[r2SCAN+rVV10] non-crystalline 63.9Al2O3–19.7HfO2–16.4SrO (mol%) (remark: a learned potential made the glass): 300 K min. thermal conductivity (Cahill-Pohl) = 1.2 W/m·K, high-temperature limit of the Cahill-Pohl minimum thermal conductivity = 1.4 W/m·K, longitudinal wave velocity = 6.28 km/s, shear wave velocity = 3.46 km/s